{"formula": "amorphous-phase InGaZnO₄", "case": "O atom (bonded to 1 In, 2 Ga and 1 Zn; 3.82 Å from the defect) at interstitial H (charge -1; as H on metal; nearest metals Zn at 1.7 Å, Ga at 1.9 Å, In at 3.0 Å, In at 3.3 Å and Zn at 3.4 Å)", "xc": "r2SCAN meta-GGA", "remark": "not checked against measurements; a learned potential made the glass; usually not the lowest form at this charge; without the cell's charged background, about 0.2 eV higher per unit of positive charge; with the core hole its sign may differ", "ΔE_B(O 1s, initial state) with respect to the pristine-film O average [eV]": 0.27, "initial-state chemical shift of the O 1s XPS binding energy from the same atom's defect-free value [eV]": -0.04}
{"formula": "N loss from NHN* to give NH* and N* on N/Ti-terminated TiN(100)", "xc": "harmonic transition-state theory on RPBE//rev-vdW-DF2", "remark": "a much lower path may exist", "lg(k_fwd/s⁻¹) at 200 °C": -6.9, "lg(k_fwd/s⁻¹) at 300 °C": -3.4, "lg(k_fwd/s⁻¹) at 400 °C": -0.9, "log10 k_b (s⁻¹ per site, unit coverages) at 300 °C": 0.1}
{"formula": "gas-phase ion-pair formation e⁻ + ZrMeF → ZrMe⁺ + F⁻ + e⁻", "xc": "r2SCAN-D4//ωB97X-D3(BJ)", "remark": "not checked against measurements; a ground state's spin is unsure", "thermochemical threshold at 0 K [eV]": 9.67}
{"formula": "gas-phase reaction HfCl4 + cyclo[OSiH2OSiH2OSiH2] → Hf(OSiH2OSiH2OSiH2Cl)Cl3", "case": "second reactant: a molecular model of a siloxane ring of three Si; surface modeled: silica", "xc": "ωB97X-D3(BJ)", "activation entropy at 298 K and 1 bar relative to the separated reactants on the singlet surface [J/(mol K)]": -164.5, "ΔZPVE from the separated reactants to the singlet TS [kJ/mol]": 2.8}
{"formula": "α-cristobalite SiO₂(101) surface with 4.9 single silanol groups per nm²", "case": "Co atom (in a molecule with no bond to the surface; bonded to 7 C) of intact adsorbed CoCp(CO)2, surface concentration Γ = 0.61 nm⁻²", "xc": "r2SCAN on r2SCAN+rVV10 geometries", "Q_Bader of Co (ground state) [e]": 0.55, "Co Bader charge (core-hole state, incl. hole charge) [e]": 0.46, "number of electrons gained by the adsorbate on core-hole formation from Bader analysis, which overestimates the charge transfer": 0.07}
{"formula": "gaseous ZrCl2I⁺", "case": "singlet, cation of: dichloroiodozirconium", "xc": "ωB97X-D3(BJ)", "net Hirshfeld charge on the Zr atom [e]": 0.93, "Hirshfeld partial charge on each chlorine atom [e]": -0.03, "net Hirshfeld charge on the I atom [e]": 0.13}
{"formula": "gaseous AlMe", "case": "name: methylaluminium", "xc": "r2SCAN-D4//ωB97X-D3(BJ)", "first adiabatic ionization energy [eV]": 7.56}
{"formula": "wurtzite AlN with zirconium substituted on 12.5% of cation sites and a compensating cation-vacancy concentration of 4.17% of cation sites", "case": "relaxed lattice parameters and positions (zero stress), one Al₄₀Zr₆N₄₈ SQS, no configurational averaging", "xc": "r2SCAN+rVV10", "longitudinal bulk acoustic wave velocity along the c axis, open circuit [km/s]": 9.31}
{"formula": "HfO2 on Si(001)", "case": "Si atom (bonded to 4 Si at 2.35 to 2.36 Å; 8.6 Å into the Si from the interface) in a stack", "xc": "r2SCAN ΔSCF on HSE06 geometries", "remark": "atoms' shifts narrowly missed their lab check; one small model of the interface; the frozen core made Si's shifts 12% too large in test molecules", "Si 2p core-level shift with respect to the mean binding energy in the silicon interior [eV]": 0.01}
{"formula": "Ta₄N₃", "sg": "I4/mmm, No. 139", "case": "Ru at the N position, ordered alloy, lowest of the nonequivalent sites, rich conditions capped by the pure elements or the onset of spontaneous vacancies, other compounds excluded", "xc": "r2SCAN meta-GGA", "remark": "not checked against measurements", "defect formation energy of dissolved Ru, Ta-rich chemical potentials, bulk Ru reference [eV]": 5.83, "defect formation energy of dissolved Ru, N-rich chemical potentials, bulk Ru reference [eV]": 6.20}
{"formula": "gas-phase reaction Ru(EtCp)Et(CO)2 → Ru(EtCp)Et(CO) + CO", "xc": "a collision-limit estimate on ωB97M(2)//PBE0-D3(BJ)", "remark": "not checked against measurements", "log10 of the upper limit to the high-pressure-limit rate constant (s⁻¹) at 200 °C": 2.0, "log10 of the upper limit to the high-pressure-limit rate constant (s⁻¹) at 300 °C": 4.8, "log10 of the upper limit to the high-pressure-limit rate constant (s⁻¹) at 400 °C": 6.8}
{"formula": "amorphous hydrogenated silicon carbonitride (a-SiCN:H) containing 21 at.% hydrogen (Si₄₆N₃₂C₂₆H₂₈ model)", "case": "one CH4 molecule, guest in the most stable position of one cell, its centre 2.19 Å from the nearest atom of the empty glass, nearest guest–host pair H–H at 2.01 Å", "xc": "PBE0-D3(BJ) on r2SCAN+rVV10 geometries", "remark": "not checked against measurements; the glass is a bond-switching model; for the intact gas, which may also react with the glass", "solution energy E_sol (gas-phase reference, negative = bound) [eV]": -0.43}
{"formula": "elementary step TaH(CH₃)₃Cl* + * → Ta(CH₃)₃Cl* + H* on Al₃Ta(110) with Al termination", "xc": "RPBE//rev-vdW-DF2", "remark": "this method puts whole depositions too far uphill", "energy change of the surface reaction, each species adsorbed on its own [eV]": 0.13}
{"formula": "fluorine-terminated m-ZrO₂(-111) with a F surface density of 18.0 nm⁻²", "case": "ligand transfer F* + AlCl3 → Cl* + AlFCl2, which hands Cl to a top Zr atom (originally bonded to 5 F and 3 O), 1.33 nm² slab cell", "xc": "transition-state theory on rev-vdW-DF2//r2SCAN+rVV10", "remark": "r2SCAN+rVV10 missed its lab check on barriers; a higher saddle may lie on the way; the products lie above the transition state; the starting site has a lower form; the surface is metastable, as it has a lower form", "log10 of the rate per empty site in s⁻¹ for gas-phase reactant at 1 Torr crossing the barrier at 250 °C": 3.3, "log10 of the rate per empty site in s⁻¹ for gas-phase reactant at 1 Torr crossing the barrier at 350 °C": 2.8, "lg(k/s⁻¹) at 150 °C, reactant already adsorbed": 3.7, "lg(k/s⁻¹) at 250 °C, reactant already adsorbed": 5.3, "lg(k/s⁻¹) at 350 °C, reactant already adsorbed": 6.5}
{"formula": "β-Si₃N₄(0001) with 6.0 NH₂/nm² and 6.0 NH/nm²", "case": "band of the antisymmetric N-H stretch of weakly hydrogen-bonded NH2 bonded to Si (one mode per cell) at the reacting site after the step N-H* + HfCp(NMe2)3 → N-Hf(C5H5)(NMe2)2* + HNMe2, 1.5 nm² per periodic cell", "xc": "r2SCAN+rVV10", "remark": "such values missed their lab check in r2SCAN+rVV10; the product may have lower forms; rough for a hydrogen-bonded group", "fundamental frequency in the Morse oscillator model [1/cm]": 3439}
{"formula": "polar orthorhombic (Pca2_1) ZrO₂, La on 3.12% of cation sites, Gd on 3.12% of cation sites, compensating O vacancies on 1.56% of O sites", "case": "unstressed, one Zr₃₀LaGdO₆₃ SQS, uniform polarization inversion, SA-type oxygen displacement across the cation planes, Pbcm structure on the path", "xc": "DFT-LDA", "remark": "not checked against measurements", "ΔE_sw (switching barrier) [meV per formula unit]": 123.5, "total energy change on polarization reversal with the dopant configuration frozen [meV per formula unit]": -3.1, "P_sp (half the switching charge along c) [μC/cm2]": 65.3}
{"formula": "one Co atom on free-standing monolayer 1T-PtS2 with one S vacancy in the upper face", "xc": "HSE06+rVV10 on r2SCAN+rVV10 geometries", "remark": "not checked against measurements; assumes that the spin changes freely", "penetration barrier from above, relative to the landing site [eV]": 2.25, "crossing barrier from the lower face to the upper face, with the landed adatom as initial state [eV]": 1.93}
{"formula": "I-covered NiAl(110) at a coverage of 4.3 I atoms/nm², starting from the clean surface", "case": "0.92 nm² slab cell", "xc": "r2SCAN+rVV10", "mean Bader charge before modification of surface Al bonded to 1 I of the added atoms [e]": 1.51, "⟨q_Bader⟩ after modification, surface Al coordinated by 1 added I [e]": 1.73, "average initial length of the Al–Ni back bonds left unbroken by the modification, for surface Al atoms that bond to 1 added I [Å]": 2.508, "mean bond distance from surface Al carrying 1 added I to its back-bonded Ni neighbours, intact bonds, after modification [Å]": 2.472}
{"formula": "CoSi2", "sg": "Fm-3m", "case": "Li migration by the vacancy mechanism, on Si's site, paired with a vacancy of Si", "xc": "PBEsol on r2SCAN geometries", "remark": "not checked against measurements; an upper bound; a lower path may be missing; activation energies built on it missed their lab check", "3D migration barrier [eV]": 1.57, "energy of the highest solute–vacancy exchange transition state above the lowest-energy solute–vacancy pair [eV]": 1.00}
{"formula": "tetragonal polymorph of Hf₀.₅Zr₀.₅O₂ (P42/nmc) with 12.5% of its cation sites taken by Sc and 12.5% by Ta", "case": "relaxed lattice parameters and positions (zero stress), one Hf₁₂Zr₁₂Sc₄Ta₄O₆₄ SQS, no configurational averaging", "xc": "r2SCAN+rVV10", "remark": "this method missed its lab check", "E − E_Pca2_1 [meV per formula unit]": 51.3}
{"formula": "H interstitial in amorphous In-Ga-Zn-O (In:Ga:Zn = 3:2:1)", "case": "site average", "xc": "HSE06 hybrid DFT", "remark": "a learned potential made the glass; not checked against measurements", "E_m,min for one proton hop to another O, q = +1 [eV]": 0.66}
{"formula": "gas-phase dissociation MoCl(OEt)⁻ → MoCl + OEt⁻", "xc": "ωB97M-V//ωB97X-D3(BJ)", "remark": "not checked against measurements", "0 K dissociation energy [eV]": 3.37}
{"formula": "loss of OH from WO(OH)₂ to give WO(OH) in the gas phase", "xc": "r2SCAN-D4//ωB97X-D3(BJ)", "remark": "not checked against measurements", "bond dissociation energy at 0 K [eV]": 5.18}
{"formula": "an O vacancy near the interface of amorphous Al2O3 on amorphous In3GaZn2O8", "case": "2.2 Å into the amorphous Al2O3 from interface 1", "xc": "HSE06 hybrid DFT", "remark": "one site in one model; shallow levels aren't counted; a nearby site is lower; a lower state of another sort isn't counted; a lower structure may be missing", "stable charge state q for any E_F in the a-In₃GaZn₂O₈ gap [e]": 2}
{"formula": "BBB(ads) on Al₃Ti(110) with Al termination", "xc": "rev-vdW-DF2", "remark": "the surface itself rearranges", "sum of net atomic Bader charges over the adsorbate [e]": -4.05, "work function shift on adsorption at 1 adsorbate per 1.4 nm² [eV]": 0.04, "harmonic ν_max of the adsorbate [1/cm]": 1043}
{"formula": "gas-phase dissociation IrCp(NMe3) → Ir(NMe3) + Cp", "xc": "PBE0-D3(BJ)//ωB97X-D3(BJ)", "remark": "not checked against measurements", "bond dissociation energy at 0 K [eV]": 3.50}
{"formula": "LuNi₂Al₃", "sg": "P6/mmm, No. 191", "case": "r²SCAN geometry", "xc": "r2SCAN + spin-orbit coupling", "(ρ₀λ)_a, constant mean free path [×10⁻¹⁶ Ω m²]": 17.8, "ρλ along the c axis at constant λ [×10⁻¹⁶ Ω m²]": 13.1, "resistivity scaling figure of merit ρλ (constant-λ approximation, from orientation-averaged σ) [×10⁻¹⁶ Ω m²]": 15.9}
{"formula": "non-symmetric (9 2 -1)/(-4 3 -19) boundary between C11b WSi₂ crystallites misoriented by 88°", "xc": "PBEsol + spin-orbit coupling + Landauer transport", "remark": "the same calculation in r2SCAN missed its lab check on pure metals' clean boundaries; a form of nearly equal energy has another resistance; sensitive to the cell, as the crystal has few channels", "AR [fΩ m²]": 19.9, "average reflection probability R for electrons incident from the (9 2 -1) grain [%]": 71.8, "average reflection probability R for electrons incident from the (-4 3 -19) grain [%]": 77.3, "G/A (Landauer) [×10¹⁵ S/m²]": 0.03747}
{"formula": "bcc Mo(110)/O (35.6 atoms/nm²)/bcc Mo(110) interface", "case": "lower layer first, close-packed rows parallel", "xc": "r2SCAN meta-GGA", "remark": "an idealized interface; a lower structure may exist", "net Bader charge per unit area of the O [e/nm²]": -39.0}
{"formula": "an isolated pair of neutral O and Si atoms", "case": "lowest electronic state found", "xc": "scalar-relativistic r2SCAN", "E(HOMO) at a distance of 0.1 Å [eV]": -2.60, "E(HOMO) at a distance of 0.125 Å [eV]": -1.34, "E(HOMO) at a distance of 0.15 Å [eV]": -2.10, "E(HOMO) at a distance of 0.2 Å [eV]": -4.77, "E(HOMO) at a distance of 0.25 Å [eV]": -6.32, "E(HOMO) at a distance of 0.3 Å [eV]": -6.01}
{"formula": "gaseous VCp", "case": "name: (cyclopentadienyl)vanadium", "xc": "B2GP-PLYP-D3(BJ)//ωB97X-D3(BJ)", "vertical ionization energy [eV]": 5.66}
{"formula": "Cu₂O(100) with 5.6×10¹⁴ cm⁻² bridging OH (copper native oxide model)", "case": "reaction O-[C4H12NSi]* + HfCl4 → O-HfCl3* + [C4H12NSi]Cl at a full inhibitor layer of bis(dimethylamino)dimethylsilane (bound by SiMe2(NMe2)2 + H* → SiC4H12N* + C2H7N; 1.4 per nm²), A = 1.43 nm², P = 10 Pa", "xc": "transition-state theory on HSE06-D3(BJ)//r2SCAN+rVV10", "remark": "not checked against measurements; with estimated vibrations", "log10 of the site-normalised net rate (s⁻¹) at 150 °C, parallel reactions not considered": -14.4, "log10 of the site-normalised net rate (s⁻¹) at 250 °C, parallel reactions not considered": -9.2, "log10 of the site-normalised net rate (s⁻¹) at 350 °C, parallel reactions not considered": -5.8}